Task: estimate the PBEsol+DMFT result for ScWFe in Imma.
Answer: largest paramagnetic-state d-shell local moment at long times 0.440 Bohr magnetons, largest equal-time local magnetic moment of any d shell 1.829 Bohr magnetons and quasiparticle mass enhancement factor m*/mb 1.406

Q: What does PBEsol+DMFT give for AlCo2 in No. 227?
A: The largest paramagnetic-state d-shell local moment at long times is 0.365 Bohr magnetons, the largest equal-time local magnetic moment of any d shell is 1.469 Bohr magnetons and the quasiparticle mass enhancement factor m*/mb is 1.642.

Task: estimate the PBEsol+DMFT result for Co2HfSiGe in No. 107 ((1+1) SL).
Answer: largest paramagnetic-state d-shell local moment at long times 0.149 Bohr magnetons, largest equal-time local magnetic moment of any d shell 1.364 Bohr magnetons and quasiparticle mass enhancement factor m*/mb 1.269

Task: estimate the PBEsol+DMFT result for Ni6SnSb in No. 166 ((2+2) SL).
Answer: largest paramagnetic-state d-shell local moment at long times 0.078 Bohr magnetons, largest equal-time local magnetic moment of any d shell 0.983 Bohr magnetons and quasiparticle mass enhancement factor m*/mb 1.467

Q: What does PBEsol+DMFT give for MnPtSe4 in No. 12?
A: The largest paramagnetic-state d-shell local moment at long times is 3.509 Bohr magnetons and the largest equal-time local magnetic moment of any d shell is 3.707 Bohr magnetons.

Q: What does PBEsol+DMFT give for Pt2Pd2Ni2AlGa in No. 47 ((2+2) SL)?
A: The largest paramagnetic-state d-shell local moment at long times is 0.449 Bohr magnetons, the largest equal-time local magnetic moment of any d shell is 1.042 Bohr magnetons and the quasiparticle mass enhancement factor m*/mb is 2.004.

Task: estimate the PBEsol+DMFT result for ordered Nb3Te0.5S0.5 in No. 200 ((1+1) SL).
Answer: largest paramagnetic-state d-shell local moment at long times 0.092 Bohr magnetons, largest equal-time local magnetic moment of any d shell 1.727 Bohr magnetons and quasiparticle mass enhancement factor m*/mb 1.091

Task: estimate the PBEsol+DMFT result for Nb2Ir2SiGe in No. 187.
Answer: largest paramagnetic-state d-shell local moment at long times 0.065 Bohr magnetons, largest equal-time local magnetic moment of any d shell 1.718 Bohr magnetons and quasiparticle mass enhancement factor m*/mb 1.052

Q: What does PBEsol+DMFT give for MoPd3 in No. 139?
A: The largest paramagnetic-state d-shell local moment at long times is 0.468 Bohr magnetons, the largest equal-time local magnetic moment of any d shell is 1.924 Bohr magnetons and the quasiparticle mass enhancement factor m*/mb is 1.304.

Task: estimate the PBEsol+DMFT result for MoTeSeF in No. 10 ((1+1) SL).
Answer: largest paramagnetic-state d-shell local moment at long times 0.161 Bohr magnetons, largest equal-time local magnetic moment of any d shell 1.809 Bohr magnetons and quasiparticle mass enhancement factor m*/mb 1.115

Q: What does PBEsol+DMFT give for Co4PtNi in P6/mmm?
A: The largest paramagnetic-state d-shell local moment at long times is 1.060 Bohr magnetons, the largest equal-time local magnetic moment of any d shell is 1.700 Bohr magnetons and the quasiparticle mass enhancement factor m*/mb is 2.618.

Task: estimate the PBEsol+DMFT result for FeCoNi3 in No. 160.
Answer: largest paramagnetic-state d-shell local moment at long times 1.798 Bohr magnetons and largest equal-time local magnetic moment of any d shell 2.375 Bohr magnetons

Task: estimate the PBEsol+DMFT result for CrV2C in No. 63.
Answer: largest paramagnetic-state d-shell local moment at long times 0.234 Bohr magnetons, largest equal-time local magnetic moment of any d shell 1.954 Bohr magnetons and quasiparticle mass enhancement factor m*/mb 1.247

Q: What does PBEsol+DMFT give for CoAlSi in No. 129?
A: The largest paramagnetic-state d-shell local moment at long times is 0.184 Bohr magnetons, the largest equal-time local magnetic moment of any d shell is 1.327 Bohr magnetons and the quasiparticle mass enhancement factor m*/mb is 1.319.

Q: What does PBEsol+DMFT give for Cr3Cu in No. 223?
A: The largest paramagnetic-state d-shell local moment at long times is 0.338 Bohr magnetons, the largest equal-time local magnetic moment of any d shell is 2.035 Bohr magnetons and the quasiparticle mass enhancement factor m*/mb is 1.357.

Task: estimate the PBEsol+DMFT result for Heusler TiCo2Si.
Answer: largest paramagnetic-state d-shell local moment at long times 0.432 Bohr magnetons, largest equal-time local magnetic moment of any d shell 1.415 Bohr magnetons and quasiparticle mass enhancement factor m*/mb 1.751

Q: What does PBEsol+DMFT give for ScCo2Al2 in I4/mmm?
A: The largest paramagnetic-state d-shell local moment at long times is 0.084 Bohr magnetons, the largest equal-time local magnetic moment of any d shell is 1.359 Bohr magnetons and the quasiparticle mass enhancement factor m*/mb is 1.198.

Task: estimate the PBEsol+DMFT result for TiW2N in No. 129.
Answer: largest paramagnetic-state d-shell local moment at long times 0.053 Bohr magnetons, largest equal-time local magnetic moment of any d shell 1.484 Bohr magnetons and quasiparticle mass enhancement factor m*/mb 1.050

Task: estimate the PBEsol+DMFT result for Lu2NbVCo8 in No. 115 ((1+1) SL).
Answer: largest paramagnetic-state d-shell local moment at long times 0.860 Bohr magnetons, largest equal-time local magnetic moment of any d shell 2.174 Bohr magnetons and quasiparticle mass enhancement factor m*/mb 1.536

Task: estimate the PBEsol+DMFT result for Fe2GaGe in No. 225.
Answer: largest paramagnetic-state d-shell local moment at long times 0.307 Bohr magnetons, largest equal-time local magnetic moment of any d shell 1.705 Bohr magnetons and quasiparticle mass enhancement factor m*/mb 1.460

Task: estimate the PBEsol+DMFT result for MnCo3Ga2 in No. 65.
Answer: largest paramagnetic-state d-shell local moment at long times 3.328 Bohr magnetons and largest equal-time local magnetic moment of any d shell 3.530 Bohr magnetons

Q: What does PBEsol+DMFT give for NbSeS in P3m1 (2 + 2 superlattice)?
A: The largest paramagnetic-state d-shell local moment at long times is 0.173 Bohr magnetons, the largest equal-time local magnetic moment of any d shell is 1.707 Bohr magnetons and the quasiparticle mass enhancement factor m*/mb is 1.123.

Q: What does PBEsol+DMFT give for ZrHfCrSe in No. 38 ((1+1) SL) (remark: doubtful: the result may owe much to the strain of another method's geometry)?
A: The largest paramagnetic-state d-shell local moment at long times is 1.289 Bohr magnetons, the largest equal-time local magnetic moment of any d shell is 2.433 Bohr magnetons and the quasiparticle mass enhancement factor m*/mb is 1.814.

Task: estimate the PBEsol+DMFT result for TiCrMn in No. 107.
Answer: largest paramagnetic-state d-shell local moment at long times 0.158 Bohr magnetons, largest equal-time local magnetic moment of any d shell 2.004 Bohr magnetons and quasiparticle mass enhancement factor m*/mb 1.249

Task: estimate the PBEsol+DMFT result for VMn2 in No. 139.
Answer: largest paramagnetic-state d-shell local moment at long times 0.459 Bohr magnetons, largest equal-time local magnetic moment of any d shell 2.012 Bohr magnetons and quasiparticle mass enhancement factor m*/mb 1.489

Task: estimate the PBEsol+DMFT result for Co3Ni3Cu2 in No. 25 ((1+1) SL).
Answer: largest paramagnetic-state d-shell local moment at long times 1.052 Bohr magnetons, largest equal-time local magnetic moment of any d shell 1.668 Bohr magnetons and quasiparticle mass enhancement factor m*/mb 2.557

Q: What does PBEsol+DMFT give for Mn2Al4GaGe in No. 164 ((2+2) SL)?
A: The largest paramagnetic-state d-shell local moment at long times is 0.992 Bohr magnetons, the largest equal-time local magnetic moment of any d shell is 2.102 Bohr magnetons and the quasiparticle mass enhancement factor m*/mb is 1.723.

Q: What does PBEsol+DMFT give for Ti3Te2Se in No. 155?
A: The largest paramagnetic-state d-shell local moment at long times is 0.127 Bohr magnetons, the largest equal-time local magnetic moment of any d shell is 1.676 Bohr magnetons and the quasiparticle mass enhancement factor m*/mb is 1.262.

Q: What does PBEsol+DMFT give for LaPdGa2 in No. 63?
A: The largest paramagnetic-state d-shell local moment at long times is 0.006 Bohr magnetons, the largest equal-time local magnetic moment of any d shell is 0.761 Bohr magnetons and the quasiparticle mass enhancement factor m*/mb is 1.004.

Q: What does PBEsol+DMFT give for CrTi2HfC2N2 in No. 8 ((4+4) SL)?
A: The largest paramagnetic-state d-shell local moment at long times is 1.846 Bohr magnetons and the largest equal-time local magnetic moment of any d shell is 2.490 Bohr magnetons.

Q: What does PBEsol+DMFT give for Pd3Al in Pm-3m?
A: The largest paramagnetic-state d-shell local moment at long times is 0.042 Bohr magnetons, the largest equal-time local magnetic moment of any d shell is 0.697 Bohr magnetons and the quasiparticle mass enhancement factor m*/mb is 1.068.

Task: estimate the PBEsol+DMFT result for Cr2CN in No. 12 ((2+2) SL).
Answer: largest paramagnetic-state d-shell local moment at long times 0.361 Bohr magnetons, largest equal-time local magnetic moment of any d shell 1.911 Bohr magnetons and quasiparticle mass enhancement factor m*/mb 1.386